Task: estimate the r2SCAN meta-GGA result for a dangling bond on a Ga atom bonded to three N, with Cl added, near the interface of SiO2 on GaN(1-100) (at a depth of 0.6 Å in the GaN from interface 1) (remark: one site in one model; shallow levels aren't counted; a lower structure may be missing).
Answer: thermodynamically stable charge state for all Fermi levels in the GaN gap 0.00 e

Q: What does HSE06 hybrid DFT give for a near-interface H interstitial at Al2SiO5 on GaN(0001) (amorphous Al2SiO5 side of interface 2, 2.8 Å in, GaN N face (000-1), bonds to 1 O when q = +1, to 1 Al when q = -1) (remark: one site in one model; shallow levels aren't counted; its depth differs with its charge)?
A: The thermodynamically stable charge state for all Fermi levels in the GaN gap is 1 e.

Q: What does r2SCAN meta-GGA give for Ga at the Al site near the GaN(0001) interface with Al2O3 on top (a-Al2O3/GaN(0001) Ga-face, interface 1, 4.8 Å into the a-Al2O3, site bonded to 4 O) (remark: one site in one model; shallow levels aren't counted)?
A: The thermodynamically stable charge state for all Fermi levels in the GaN gap is 0.00 e.

Q: What does HISS give for Ca on Ga's site with added H near the interface of Si3N4 on the polar faces of GaN (depth 3.0 Å in the GaN, Ga-polar (0001) face against Si3N4, interface 1) (remark: one site in one model; shallow levels aren't counted; its depth differs with its charge)?
A: The thermodynamically stable charge state for all Fermi levels in the GaN gap is 0.00 e.